Simulation summary

DFT (r2SCAN) run on Fe5Ni2 intermetallic (space group #139) (remark: the magnetic order is undecided) finished: maximum magnetic moment on an individual atom = 2.97 Bohr magnetons, magnetic polarization J = 2.19 T, absolute DOS spin polarization at EF = 67.4 %, energy of the lowest non-ferromagnetic order relative to the ferromagnetic state = 3 meV per magnetic atom
DFT (r2SCAN) run on Y3GaS6 (space group Cmc21) finished: magnetic moment per atom = 0.00 μB per atom
DFT (r2SCAN) run on L12 CoNi3 (space group Pm-3m) finished: compression modulus = 213 GPa
DFT (r2SCAN) run on iron aluminum boride Fe3Al2B2 (space group #65), (101) surface plane finished: vacuum work function = 4.75 eV
hybrid DFT (HSE06) run on stannite CuZn2GaSe4 (space group I-42m) finished: theoretical lowest direct bandgap = 1.76 eV, theoretical band gap including spin-orbit coupling = 1.68 eV, mass per unit volume = 5.31 g cm⁻³, energy above the lowest-energy combination of other phases = 3 meV atom⁻¹
r²SCAN+rVV10 run on GeI2Cl2 (space group #15) finished: magnetic moment per atom = 0.00 μB per atom
DFT (r2SCAN) run on indium tantalum sulfide InTaS2 (space group #187) finished: E_f = -1.01 eV/atom
hybrid DFT (HSE06) run on ScInTe3 (space group P3m1) finished: theoretical band-gap energy = 1.14 eV